crystal, space group, case, method, computed band gap [eV]
V2Ru, -, "(0001) film, slab thickness ca. 13 Å, Miller indices {111} in the underlying cubic lattice, Ta substitution at the outermost V positions", vdW-DF3-opt2, 0.00
Hf3Cu4Si2, P-62m, "(10-10) face, 16.2 Å thick", DFT-HSE06, 0.00
Ca2Pt2In, C2/c, "(100) face, 9.7 Å thick", r²SCAN+SOC, 0.00
Ti3Mo2Al, P4/mmm, "(101) face, 12.1 Å thick", DFT-HSE06, 0.00
Hf2Zr2N3, C2/m, "(110) face, 9.2 Å thick", DFT-PBEsol, 0.00
PtAg3, Pm-3m, "(311) face, 3.6 Å thick", DFT-PBEsol, 0.00
Nb8Pd, Fmmm, "(001) surface, 20.6 Å film", DFT-HSE06, 0.00
Co4Ni6CuRu, I4/mmm, -, DFT-r2SCAN, 0.00